First-principles data

[PBEsol] F diffusion in bulk Rh (remark: the same calculation in r2SCAN missed its lab check): energy of the substitutional F above the most stable state of F there = 0.00 eV, energy of the pair of substitutional F and a vacancy on Rh sites above the most stable state of F there = 0.96 eV, energy of the interstitial F above the most stable state of F there = 1.62 eV